DFT results

trigonal NbMoN2 (#156), substitutional tantalum impurity at the niobium site (Ta_Nb) (site 2 of 2), 1 out of 8 / DFT (PBE) / substitutional energy 0.21 eV
B₄N₃As (No. 25), Zn on the B site (next to 3 N), 1 in 16 / DFT (PBEsol) / substitutional energy 1.97 eV
trigonal Cd2Cl3Br (#156), substitutional oxygen impurity at the bromine site (O_Br), 1 out of 4 / MACE-MPA-0 (machine-learned potential) (remark: doubtful: it includes the strain energy of another functional's geometry) / substitutional energy 1.08 eV
TiSTe, Cl substituting for S in a sheet, under +3% of biaxial strain in its plane, 1 in 12 / DFT (r2SCAN) / substitutional energy -0.10 eV